crystal & case & theory & remark & infrared intensity (per cell, field normal to the surface) [km/mol] \\
\hline
α-cristobalite SiO2(101) with 2.4 trimethylsilyl-capped oxygen atoms and 2.4 OH groups per nm² & band of the rock of CH3 bonded to Si (mixed with the antisymmetric Si-C stretch of CH3 bonded to Si; motion of the slab's own bonds; the 2nd highest in wavenumber of 3 such; 5 modes per cell) at the reacting site after the step O-H* + HfCl4 → O-HfCl3* + HCl, 1.6 nm² cell & r²SCAN+rVV10 & not checked against measurements; one of several forms of this termination; the product may have lower forms; less sure, as it couples to atoms that were held & 39 \\